When silver on the barium site in BaAgSF (space group P4/nmm, tetragonal) (in the growth that favours it most) is calculated with r2SCAN with HSE06 band edges, the formation energy with Fermi level at valence band top (charge 0) is 2.28 eV, the formation energy with Fermi level at valence band top (charge -1) is 2.35 eV, the formation energy with Fermi level at valence band top (charge -2) is 5.07 eV and the formation energy with Fermi level at valence band top (charge -3) is 7.93 eV.
When a neutral nitrogen vacancy in Al3TiN4 (space group Pm-3m, cubic) (site 3d at 0.5 0 0, N-rich) is calculated with DFT-r2SCAN, the formation energy is 3.73 eV.